Computed values

Q: What does PBE give for KNa₂BN₂ [I4/mmm, tetragonal]?
A: The calculated VBM–CBM gap is 1.8 eV.